With PBEsol on r2SCAN geometries, we obtain for substitutional indium on the nickel site in orthorhombic NiSi (No. 62) (remark: not checked against measurements) a dissolution energy of In with elemental bulk In and Ni as reference states of 3.98 eV.
With rev-vdW-DF2, we obtain for a pseudomorphic Nb film on Ag(111) (remark: the same calculation in r2SCAN+rVV10 missed its lab check on wetting; the program warned about an electronic state) a mean adatom binding energy in the first ML, gas-phase atom reference (positive = bound) of 6.18 eV.
With DFT-r2SCAN, we obtain for substitutional hafnium on the silicon site in quartz (SiO2) (No. 154) a Bader charge of the Hf atom in charge state 0 of 2.68 e and a Bader charge of the Hf atom in charge state -2 of 2.55 e.
With ωB97M-V/C-PCM//B3LYP-D4, we obtain for Si-O bond breaking by F⁻(aq) in SiO2 modeled as a Si(OH)F2-OSi(OH)3 cluster (associative attack at 1 molar etchant, with 3 more water molecules included explicitly) (remark: this method missed its lab check; the change with temperature is unreliable) a per-bond log10 TST rate (rate in s⁻¹) for 1 M etchant at T = 80 °C of 1.0.